Simulation summary

Compound  Symmetry  Theory  Remark  Result
Ba3LaIr2O9  P63/mmc  r2SCAN  -  volume 15 Å³/atom
CuCdCr4O8  I-4m2  r2SCAN+U  -  formation energy -2.0 eV/atom
C11H7ClO3  P-1  r2SCAN+rVV10 shifted to the HSE06 gap  -  onset of direct absorption at 1 per μm 3.14 eV; calculated onset above band gap 0.01 eV; onset of direct absorption at 10 per μm 3.17 eV; direct absorption at 589 nm 0.00 per μm; efficiency of an ideal solar cell 0.5 μm thick by direct absorption 3.2 %
Y2Pt4GaAl3  P-4m2  r2SCAN  metallic, and in good metals electrons carry most of the heat  bulk over shear modulus 4.77; longitudinal sound speed 4.23 km/s; transverse sound speed 1.71 km/s; mean sound speed 1.94 km/s; Debye temperature 220 K; minimum lattice thermal conductivity 0.62 W/(m K)